DFT results

The (111) surface of Ru2TiGe [Fm-3m] (ending in half a plane of Ru over Ti and, on the other side, ending in half a plane of Ru over Ge) was studied in r2SCAN meta-GGA, where its mean surface excess energy per unit area equals 2.95 J/m2 and its mean tensile surface stress τ (in-plane average) equals 2.3 N/m. A (11-21) slab of SnRhYb [P-62m] (RhSn termination above Yb and, on the other side, 2 Rh termination above 2 Yb) was studied in r2SCAN meta-GGA, where its mean surface excess energy per unit area equals 1.08 J/m2 and its mean tensile surface stress τ (in-plane average) equals 1.2 N/m. A (1 1 0) slab of Pt5P2 [C2/c] (Pt termination above Pt and P and, on the other side, P termination above Pt) was studied in r2SCAN meta-GGA, where its mean surface excess energy per unit area equals 1.46 J/m2 and its mean tensile surface stress τ (in-plane average) equals 1.8 N/m. Within r2SCAN meta-GGA, a (0 0 1) slab of MgP4 [P2_1/c] (a half-occupied layer of P termination above Mg and, on the other side, a half-occupied layer of P termination above 2 P) is found to have a mean surface excess energy per unit area of 1.06 J/m2 and a mean tensile surface stress τ (in-plane average) of 0.2 N/m.